According to RPBE, oxygen diffusion along the Σ5 (210)[001] symmetric tilt grain boundary in fcc iridium (remark: the same calculation in r2SCAN missed its lab check) has an energy of O in the substitutional position above its ground-state configuration there of 0.17 eV and an E(O_i) − E(most stable O state there) of 0.00 eV.